[r2SCAN] rhombohedral AcCmN2 [#166]: number of electrons in occupied 5f states per curium atom = 7.1, Cm 5f band centre vs. EF (occupied states) = -2.34 eV, N 2p orbital occupancy per atom = 4.0, nitrogen 2p band centre (filled states only, Fermi level at zero) = -1.87 eV
[HSE06] monoclinic NaUO2F2 [#14]: calculated band-gap energy = 3.93 eV
[r2SCAN+U] Mn2FeGaO6 [P1]: B0 = 191 GPa
[r2SCAN] orthorhombic CaPdAg2 [#63]: absolute value of eQV_zz/h at the palladium nucleus = 118 MHz, Pd NQR frequency ν_NQR (highest line) = 34.9 MHz, principal component of the electric field gradient at the silver site = 1.88 ×10²¹ V/m², silver electric field gradient (EFG) asymmetry parameter = 0.95
[r2SCAN] Zr3VSe6 [R-3]: V–Se nearest-neighbor distance = 2.62 angstrom, Zr–Se nearest-neighbor distance = 2.70 angstrom
[r2SCAN] tetragonal La2MgIr4Si3 [#115]: principal component of the electric field gradient at the lanthanum site = -7.17 ×10²¹ V/m², lanthanum electric field gradient (EFG) asymmetry parameter = 0.88, absolute value of eQV_zz/h at the lanthanum nucleus = 35.7 MHz, La NQR frequency ν_NQR (highest line) = 7.02 MHz, principal component of the electric field gradient at the magnesium site = 0.43 ×10²¹ V/m², magnesium electric field gradient (EFG) asymmetry parameter = 0.00
[HSE06] monoclinic CePtCl6 [#12]: calculated minimum direct energy gap = 1.99 eV, calculated Eg (with SOC) = 1.69 eV, calculated minimum direct band gap with spin-orbit coupling = 1.69 eV
[r2SCAN] orthorhombic GdAu [#63]: hyperbolic bandwidth = 0.00 eV, mean ε2 over 800–2500 nm (interband only, no Drude term) = 43
[r2SCAN] orthorhombic Cr2RhB2 [#71]: mean local plus induced spin moment per Cr atom = 2.68 Bohr magnetons
[r2SCAN] Ni2Pd [Pnma]: resistivity–mean free path product along the worst axis = 12.6 ×10⁻¹⁶ Ω m², transport spin polarization = 53 %
[r2SCAN] tetragonal Ta5Ga2Al [#140]: volume-specific absorption cross-section σ_abs/V of a small sphere in H₂O (400–700 nm) = 11 μm²/μm³, volume-specific absorption cross-section σ_abs/V of a small sphere in H₂O (700–1350 nm) = 4.6 μm²/μm³
[r2SCAN shifted to the HSE06 gap] orthorhombic SbP3O9 [#20]: refractive index along the a axis at 589 nm = 1.72, refractive index nb at 589 nm = 1.76, refractive index along the c axis at 589 nm = 1.76